Ti-substituted HfO2 (monoclinic, P21/c) with a Ti cation fraction of 6.25%, film constrained in plane to the (001) net of the polar phase, biaxially strained by +2%, own lowest-energy orientation, alloy modeled by one Hf30Ti2O64 SQS by LDA (remark: not checked against measurements) → pseudocubic short-axis length 5.054 Å, intermediate pseudocubic lattice parameter 5.057 Å, longest pseudocubic lattice constant 5.273 Å
uncharged 180° domain wall in an NbOI2-type monolayer of NbOCl2, at +2% strain along the metal-oxygen chain axis with the other axis held, started within a pair of chains, two walls per 4 cells by PBEsol (remark: not checked against measurements; the wall may be at a saddle, and functionals differ widely) → domain-wall energy per unit length (negative when stripes are favoured) 1.48 meV/Å, wall width (from the steepest gradient between rows) 3.0 Å, peak polar displacement between the walls normalised to that of the uniformly polarised layer 1